cubic Cu3 Li3 P4 W1 (space group P-43m, cubic) | a learned potential, on slabs that it relaxed and DFT didn't | area-weighted surface energy of the Wulff shape (MLIP-relaxed slabs, no DFT relaxation): 0.90 J m-2 | relative area of the predominant {hkl} family on the equilibrium crystal shape (ECS), from MLIP-optimized slabs without DFT reoptimization: 72 % | flatness of the Wulff construction from slabs optimized with a machine-learned interatomic potential and not with DFT: 1 | elongation of the Wulff polyhedron based on surface slabs relaxed by a machine-learned force field instead of DFT: 1 | sphericity of the equilibrium crystal shape from slabs relaxed with a machine-learning potential rather than DFT: 0.90
orthorhombic O4 Sn1 Zr1 (space group P21212, orthorhombic) | a learned potential, on slabs that it relaxed and DFT didn't | area-weighted surface energy of the Wulff shape (MLIP-relaxed slabs, no DFT relaxation): 1.68 J m-2 | relative area of the predominant {hkl} family on the equilibrium crystal shape (ECS), from MLIP-optimized slabs without DFT reoptimization: 47 % | flatness of the Wulff construction from slabs optimized with a machine-learned interatomic potential and not with DFT: 1.1 | elongation of the Wulff polyhedron based on surface slabs relaxed by a machine-learned force field instead of DFT: 1.07 | sphericity of the equilibrium crystal shape from slabs relaxed with a machine-learning potential rather than DFT: 0.95
cubic Cu2 Ge2 Se3 (space group I213, cubic) | a learned potential, on slabs that it relaxed and DFT didn't | area-weighted surface energy of the Wulff shape (MLIP-relaxed slabs, no DFT relaxation): 0.47 J m-2 | relative area of the predominant {hkl} family on the equilibrium crystal shape (ECS), from MLIP-optimized slabs without DFT reoptimization: 40 % | flatness of the Wulff construction from slabs optimized with a machine-learned interatomic potential and not with DFT: 1 | elongation of the Wulff polyhedron based on surface slabs relaxed by a machine-learned force field instead of DFT: 1 | sphericity of the equilibrium crystal shape from slabs relaxed with a machine-learning potential rather than DFT: 0.96
La3BiN (space group P63/mmc) | a learned potential, on slabs that it relaxed and DFT didn't | area-weighted surface energy of the Wulff shape (MLIP-relaxed slabs, no DFT relaxation): 0.89 J m-2 | relative area of the predominant {hkl} family on the equilibrium crystal shape (ECS), from MLIP-optimized slabs without DFT reoptimization: 47 % | flatness of the Wulff construction from slabs optimized with a machine-learned interatomic potential and not with DFT: 1 | elongation of the Wulff polyhedron based on surface slabs relaxed by a machine-learned force field instead of DFT: 1.38 | sphericity of the equilibrium crystal shape from slabs relaxed with a machine-learning potential rather than DFT: 0.95
tetragonal Nd1 Sb1 Zr1 (space group I4/mmm, tetragonal) | a learned potential, on slabs that it relaxed and DFT didn't | area-weighted surface energy of the Wulff shape (MLIP-relaxed slabs, no DFT relaxation): 1.27 J m-2 | relative area of the predominant {hkl} family on the equilibrium crystal shape (ECS), from MLIP-optimized slabs without DFT reoptimization: 31 % | flatness of the Wulff construction from slabs optimized with a machine-learned interatomic potential and not with DFT: 1.39 | elongation of the Wulff polyhedron based on surface slabs relaxed by a machine-learned force field instead of DFT: 1 | sphericity of the equilibrium crystal shape from slabs relaxed with a machine-learning potential rather than DFT: 0.92
tetragonal In1 P2 Rh2 (space group I4/mmm, tetragonal), face: (0 0 1) | a learned potential, on slabs that it relaxed and DFT didn't | area-weighted surface energy of the Wulff shape (MLIP-relaxed slabs, no DFT relaxation): 0.72 J m-2 | relative area of the predominant {hkl} family on the equilibrium crystal shape (ECS), from MLIP-optimized slabs without DFT reoptimization: 54 % | flatness of the Wulff construction from slabs optimized with a machine-learned interatomic potential and not with DFT: 2.86 | elongation of the Wulff polyhedron based on surface slabs relaxed by a machine-learned force field instead of DFT: 1 | sphericity of the equilibrium crystal shape from slabs relaxed with a machine-learning potential rather than DFT: 0.77 | proportion of the equilibrium habit covered by {001} faces, based on MLP-relaxed slabs without DFT re-relaxation: 54 %
triclinic Ba1 Hf6 S24 Sb4 Ta2 (space group P-1, triclinic) | a learned potential, on slabs that it relaxed and DFT didn't | area-weighted surface energy of the Wulff shape (MLIP-relaxed slabs, no DFT relaxation): 0.32 J m-2 | relative area of the predominant {hkl} family on the equilibrium crystal shape (ECS), from MLIP-optimized slabs without DFT reoptimization: 47 % | flatness of the Wulff construction from slabs optimized with a machine-learned interatomic potential and not with DFT: 1.84 | elongation of the Wulff polyhedron based on surface slabs relaxed by a machine-learned force field instead of DFT: 2.02 | sphericity of the equilibrium crystal shape from slabs relaxed with a machine-learning potential rather than DFT: 0.75
tetragonal Be3 Ni9 Si4 (space group P4/mmm, tetragonal) | a learned potential, on slabs that it relaxed and DFT didn't | area-weighted surface energy of the Wulff shape (MLIP-relaxed slabs, no DFT relaxation): 2.09 J m-2 | relative area of the predominant {hkl} family on the equilibrium crystal shape (ECS), from MLIP-optimized slabs without DFT reoptimization: 62 % | flatness of the Wulff construction from slabs optimized with a machine-learned interatomic potential and not with DFT: 1.04 | elongation of the Wulff polyhedron based on surface slabs relaxed by a machine-learned force field instead of DFT: 1 | sphericity of the equilibrium crystal shape from slabs relaxed with a machine-learning potential rather than DFT: 0.93
hexagonal Li1 Si1 Ti1 (space group P63/mmc, hexagonal), face: (0 0 1) | a learned potential, on slabs that it relaxed and DFT didn't | area-weighted surface energy of the Wulff shape (MLIP-relaxed slabs, no DFT relaxation): 1.47 J m-2 | relative area of the predominant {hkl} family on the equilibrium crystal shape (ECS), from MLIP-optimized slabs without DFT reoptimization: 31 % | flatness of the Wulff construction from slabs optimized with a machine-learned interatomic potential and not with DFT: 1.01 | elongation of the Wulff polyhedron based on surface slabs relaxed by a machine-learned force field instead of DFT: 1 | sphericity of the equilibrium crystal shape from slabs relaxed with a machine-learning potential rather than DFT: 0.95 | proportion of the equilibrium habit covered by {001} faces, based on MLP-relaxed slabs without DFT re-relaxation: 13 %
monoclinic F4 H10 Ni12 O16 Zn1 (space group C2/m, monoclinic), face: (3 1 2) | a learned potential, on slabs that it relaxed and DFT didn't | area-weighted surface energy of the Wulff shape (MLIP-relaxed slabs, no DFT relaxation): 0.58 J m-2 | relative area of the predominant {hkl} family on the equilibrium crystal shape (ECS), from MLIP-optimized slabs without DFT reoptimization: 27 % | flatness of the Wulff construction from slabs optimized with a machine-learned interatomic potential and not with DFT: 1.06 | elongation of the Wulff polyhedron based on surface slabs relaxed by a machine-learned force field instead of DFT: 2.05 | sphericity of the equilibrium crystal shape from slabs relaxed with a machine-learning potential rather than DFT: 0.84 | proportion of the equilibrium habit covered by {312} faces, based on MLP-relaxed slabs without DFT re-relaxation: 22 %
trigonal Rh2 Sr2 Zn1 (space group P-3m1, trigonal) | a learned potential, on slabs that it relaxed and DFT didn't | area-weighted surface energy of the Wulff shape (MLIP-relaxed slabs, no DFT relaxation): 0.54 J m-2 | relative area of the predominant {hkl} family on the equilibrium crystal shape (ECS), from MLIP-optimized slabs without DFT reoptimization: 58 % | flatness of the Wulff construction from slabs optimized with a machine-learned interatomic potential and not with DFT: 2.9 | elongation of the Wulff polyhedron based on surface slabs relaxed by a machine-learned force field instead of DFT: 1 | sphericity of the equilibrium crystal shape from slabs relaxed with a machine-learning potential rather than DFT: 0.77
tetragonal Cu1 In2 Na1 S4 (space group I-42m, tetragonal), face: (0 0 1) | a learned potential, on slabs that it relaxed and DFT didn't | area-weighted surface energy of the Wulff shape (MLIP-relaxed slabs, no DFT relaxation): 0.53 J m-2 | relative area of the predominant {hkl} family on the equilibrium crystal shape (ECS), from MLIP-optimized slabs without DFT reoptimization: 39 % | flatness of the Wulff construction from slabs optimized with a machine-learned interatomic potential and not with DFT: 1.42 | elongation of the Wulff polyhedron based on surface slabs relaxed by a machine-learned force field instead of DFT: 1 | sphericity of the equilibrium crystal shape from slabs relaxed with a machine-learning potential rather than DFT: 0.89 | proportion of the equilibrium habit covered by {001} faces, based on MLP-relaxed slabs without DFT re-relaxation: 27 %
orthorhombic Ca1 Co2 Ru2 Si4 Sr1 Y2 (space group P2221, orthorhombic) | a learned potential, on slabs that it relaxed and DFT didn't | area-weighted surface energy of the Wulff shape (MLIP-relaxed slabs, no DFT relaxation): 0.91 J m-2 | relative area of the predominant {hkl} family on the equilibrium crystal shape (ECS), from MLIP-optimized slabs without DFT reoptimization: 61 % | flatness of the Wulff construction from slabs optimized with a machine-learned interatomic potential and not with DFT: 3.31 | elongation of the Wulff polyhedron based on surface slabs relaxed by a machine-learned force field instead of DFT: 1.01 | sphericity of the equilibrium crystal shape from slabs relaxed with a machine-learning potential rather than DFT: 0.73
cubic Al4 Br1 Cu4 P1 Se6 (space group F-43m, cubic) | a learned potential, on slabs that it relaxed and DFT didn't | area-weighted surface energy of the Wulff shape (MLIP-relaxed slabs, no DFT relaxation): 0.67 J m-2 | relative area of the predominant {hkl} family on the equilibrium crystal shape (ECS), from MLIP-optimized slabs without DFT reoptimization: 89 % | flatness of the Wulff construction from slabs optimized with a machine-learned interatomic potential and not with DFT: 1 | elongation of the Wulff polyhedron based on surface slabs relaxed by a machine-learned force field instead of DFT: 1 | sphericity of the equilibrium crystal shape from slabs relaxed with a machine-learning potential rather than DFT: 0.93
monoclinic Cu2 O4 Y1 (space group C2/c, monoclinic) | a learned potential, on slabs that it relaxed and DFT didn't | area-weighted surface energy of the Wulff shape (MLIP-relaxed slabs, no DFT relaxation): 1.65 J m-2 | relative area of the predominant {hkl} family on the equilibrium crystal shape (ECS), from MLIP-optimized slabs without DFT reoptimization: 26 % | flatness of the Wulff construction from slabs optimized with a machine-learned interatomic potential and not with DFT: 1.03 | elongation of the Wulff polyhedron based on surface slabs relaxed by a machine-learned force field instead of DFT: 1.1 | sphericity of the equilibrium crystal shape from slabs relaxed with a machine-learning potential rather than DFT: 0.94
monoclinic Ge4 Mn5 O18 (space group C2/m, monoclinic) | a learned potential, on slabs that it relaxed and DFT didn't | area-weighted surface energy of the Wulff shape (MLIP-relaxed slabs, no DFT relaxation): 0.85 J m-2 | relative area of the predominant {hkl} family on the equilibrium crystal shape (ECS), from MLIP-optimized slabs without DFT reoptimization: 37 % | flatness of the Wulff construction from slabs optimized with a machine-learned interatomic potential and not with DFT: 1.04 | elongation of the Wulff polyhedron based on surface slabs relaxed by a machine-learned force field instead of DFT: 1.91 | sphericity of the equilibrium crystal shape from slabs relaxed with a machine-learning potential rather than DFT: 0.82